Computed values

Calculations on the gas-phase ion-pair formation e⁻ + GaCl2(dmae) → GaCl2⁻ + dmae⁺ (rearranged) + e⁻ (dmae: 2-dimethylaminoethoxo) with PBE0-D3(BJ)//ωB97X-D3(BJ) (remark: not checked against measurements) yield a thermochemical threshold E_th(0 K) of 6.57 eV.
Calculations on F-atom loss on electron ionization of gaseous SiFClI2 (products: SiClI2⁺ + F + 2 e⁻) with PBE0-D3(BJ)//ωB97X-D3(BJ) (remark: not checked against measurements) yield a thermochemical threshold E_th(0 K) of 13.49 eV.
Calculations on the gas-phase dissociative ionization e⁻ + SbH2(OMe) → SbH(OMe)⁺ + H + 2 e⁻ with ωB97M-V//ωB97X-D3(BJ) (remark: not checked against measurements) yield a thermochemical threshold E_th(0 K) of 10.44 eV.
Calculations on the gas-phase dissociative electron attachment e⁻ + nBuOH → CH3CH2CH2CHOH + H⁻ (parent molecule: 1-butanol) with PBE0-D3(BJ)//ωB97X-D3(BJ) (remark: not checked against measurements) yield a thermochemical threshold E_th(0 K) of 3.24 eV.
With ωB97M-V//ωB97X-D3(BJ), we obtain for the gas-phase dissociative ionization e⁻ + InFCl2 → InCl2 + F⁺ + 2 e⁻ (remark: not checked against measurements) a thermochemical threshold E_th(0 K) of 21.92 eV.
With CCSD(T)//ωB97X-D3(BJ), we obtain for the gas-phase dissociative electron attachment e⁻ + BMeCl2 → BMeCl + Cl⁻ (remark: not checked against measurements) a thermochemical threshold E_th(0 K) of 1.66 eV.
Calculations on the dissociation of an isolated MoH2Cl3 molecule into MoH2Cl2 and Cl⁻ upon capture of a free electron with r2SCAN-D4//ωB97X-D3(BJ) (remark: not checked against measurements) yield a thermochemical threshold E_th(0 K) of -0.19 eV.
With r2SCAN-D4//ωB97X-D3(BJ), we obtain for dissociative ionization of gaseous Cu(OH)2 to Cu(OH)⁺ + OH + 2e⁻ by electron impact (remark: not checked against measurements) a thermochemical threshold E_th(0 K) of 12.57 eV.
Calculations on the polar dissociation of an isolated GaHBr2 molecule to GaBr2⁺ and H⁻ by electron impact with r2SCAN-D4//ωB97X-D3(BJ) (remark: not checked against measurements) yield a thermochemical threshold E_th(0 K) of 10.33 eV.
With B2GP-PLYP-D3(BJ)//ωB97X-D3(BJ), we obtain for the gas-phase dissociative electron attachment e⁻ + Fe(CO)3(NMe3) → Fe(CO)3⁻ + NMe3 (remark: not checked against measurements; spin-contaminated; a ground state's spin is unsure) a thermochemical threshold E_th(0 K) of -0.44 eV.
Calculations on the gas-phase dissociative ionization e⁻ + B(SiMe3)Cl2 → BCl2 + SiMe3⁺ + 2 e⁻ with ωB97M-V//ωB97X-D3(BJ) (remark: not checked against measurements) yield a thermochemical threshold E_th(0 K) of 10.00 eV.
Calculations on dissociative electron attachment to gas-phase C3H8 producing C2H5⁻ and CH3 (parent molecule: propane) with B2GP-PLYP-D3(BJ)//ωB97X-D3(BJ) (remark: not checked against measurements) yield a thermochemical threshold E_th(0 K) of 3.99 eV.